crystal  case  theory  I-H bond length in the transition state (breaking bond) [angstrom]  magnitude of the TS imaginary frequency with the slab atoms held fixed [cm^-1]  net Bader charge of the adsorbate at the transition state [e]  zero-point energy correction to the forward activation energy [eV]
reaction HI* → H* + I* on Ru(0001) precovered with 2.9 tmm per nm²  1.02 nm² cell, tmm: trimethylenemethane  rev-vdW-DF2  1.83  536  -0.05  -0.05